Calculated properties

According to r2SCAN, an H atom (neighbours In at 1.70 Å (which has 4 O), In at 2.11 Å (5 O); nearest O at 2.26 and 2.40 Å) at an O vacancy holding one H (charge -1; as H on metal; the missing O was bonded to 3 In and 1 Ga; nearest metals Ga at 1.6 Å, In at 2.2 Å, In at 2.4 Å, In at 2.5 Å and Ga at 3.4 Å) in amorphous In-Ga-Zn oxide (In:Ga:Zn = 2:1:2) (remark: such values missed their lab check, which had only other elements; a learned potential made the glass; it may ionize in a larger cell; metals trap two of the electrons, and in HSE06 such forms are almost never as stable as charge +1; includes a lasting rearrangement of the glass) has a C_Q(²H) of 0.071 MHz and a quadrupolar asymmetry of 0.14.

At the RPBE//rev-vdW-DF2 level, H loss from AlH(N(CH3)3)* to form Al(N(CH3)3)* + H* on Al3Sc(111) (Al/Sc-terminated) (remark: this method puts whole depositions too far uphill) shows a reaction energy for separately adsorbed reactants and products of -0.33 eV.

At the harmonic transition-state theory on r²SCAN+rVV10//rev-vdW-DF2 level, dissociation of adsorbed SiF2I2 into SiFI2* and F* on Si-terminated CoSi2(111) (remark: the same calculation in rev-vdW-DF2 missed its lab check on barriers; the path may rise further; only an estimate, as no saddle converged) shows a log10(k_f/s⁻¹) at 200 °C of 2.2, a log10(k_f/s⁻¹) at 300 °C of 4.0, a log10(k_f/s⁻¹) at 400 °C of 5.3, a lg(k_rev/s⁻¹) at 300 °C, site-normalised, unit coverages of -3.0 and a log10 of the reactive sticking coefficient at 300 °C of -9.1.

At the r2SCAN level, the polar Pca2₁ phase of ZrO2 with 3.12 cat.% Ba and compensating vacancies on 1.56% of O sites ((001) thin film under 0% epitaxial strain, equal biaxial, one Zr31BaO63 SQS supercell, single-domain, Cartesian 1 along the longest lattice vector of the polar cell, 3 along +P with fluorite as the zero of polarization) (remark: not checked against measurements) shows a piezoelectric coefficient e33 of -1.42 C m⁻², a piezoelectric coefficient e31 of -1.91 C m⁻², a piezoelectric coefficient e32 of -2.04 C m⁻², a piezoelectric coefficient e15 of -0.33 C m⁻² and a piezoelectric coefficient e24 of 0.64 C m⁻².

According to optB88-vdW//r²SCAN+rVV10, the reaction Hf(NEtMe)4 → C12H31HfN4* + H* (by C-H scission; Hf(NEtMe)4 = tetrakis(ethylmethylamido)hafnium) at a full inhibitor layer of butanethiol (bound by BuSH → C4H9S* + ½ H2; 5.7 per nm²) on bare Ru(0001) (1.57 nm² cell) (remark: not checked against measurements; from a constrained structure, not a true saddle) has an E_TS relative to the separated reactants of 5.15 eV, a reaction barrier from the adsorbed state of 6.06 eV and an E_TS(inhibited) − E_TS(uninhibited), each at its best site of 7.77 eV.

At the r²SCAN+rVV10 level, one Cu atom on free-standing pristine monolayer InSe (remark: this method missed its lab check) shows an E_ads at the most favorable site, referenced to the isolated atom, positive for binding of 2.13 eV and a formation energy at the most stable site, referenced to bulk Cu of 2.00 eV.

According to LAK on r²SCAN geometries, an H atom (of a hydroxyl; nearest O at 0.981 and 1.80 Å; its O has In at 2.12 Å (which has 5 O), In at 2.14 Å (5 O)) at interstitial H (charge +1; as a hydroxyl; nearest metals In at 2.6 Å, In at 2.7 Å, In at 2.7 Å, Zn at 2.9 Å and Ga at 3.0 Å) in amorphous indium gallium zinc oxide with an atomic ratio of In:Ga:Zn = 3:1:2 (remark: such values missed their lab check, which had only other elements; a learned potential made the glass; the structure isn't a minimum in HSE06) has a C_Q(²H) of 0.240 MHz and a quadrupolar asymmetry of 0.08.

At the r²SCAN+rVV10//rev-vdW-DF2 level, dissociation of adsorbed NbBr3 into NbBr2* and Br* on Si-terminated NbSi2(10-12) (remark: this method puts whole depositions too far uphill; the surface itself rearranges) shows a reaction energy for separately adsorbed reactants and products of -0.04 eV.